First-principles data

- bare c-TaN(100) (distorted), inhibitor layer of butylphosphonic acid (bound by BuPO3H2 → PC4H10O3* + ½ H2), inhibitor coverage 0.6 nm⁻² (molecules), 1.54 nm² cell: r²SCAN+rVV10 (remark: its electronic state is in doubt; r2SCAN+rVV10's magnetism here may be an artefact) mean length of the O-Ta bonds to the surface 2.11 Å, mean Bader charge of a molecule's largest adsorbed fragment -0.75 e, change in the cell's dipole moment from the uninhibited surface (positive if its positive end points outward) 0.37 e Å